gaseous Mo(CO)5(py), name: pentacarbonyl(pyridine)molybdenum / ωB97M-V//ωB97X-D3(BJ) / Mo 4d contribution to the hole orbital after ionisation without geometry relaxation 65 % / O 2p contribution to the hole orbital after ionisation without geometry relaxation 17 % / C 2p contribution to the hole orbital after ionisation without geometry relaxation 15 % / r_rms of the orbital vacated on vertical ionisation 1.9 Å